First-principles data

LMBJ gives tetragonal ordered Mg0.5Cd0.5Te [P-4m2, No. 115] a m_h* (harmonic average over directions) of 0.441 m₀. GLLB-SC predicts that SnZrO3 [Amm2] (+1% biaxial strain in the (010) plane) has a m_h* (harmonic average over directions) of 0.728 m₀.